Formula	Functional	Remark	Theoretical optical band gap (Tauc) [eV]	Refractive index at 633 nm
amorphous 61.3Al2O3·22.6BaO·16.1HfO2	r2SCAN with HSE06's shift	a learned potential made the glass	5.95	1.721
amorphous Si55Mg40Ba5 oxide	r2SCAN with HSE06's shift	a learned potential made the glass	6.10	1.577
amorphous Si81Mg19 oxynitride with 9% N	r2SCAN with HSE06's shift	a learned potential made the glass	6.24	1.572
amorphous 74.3HfO2·14.3Ta2O5·11.4ZrO2	r2SCAN with HSE06's shift	a learned potential made the glass	4.87	2.136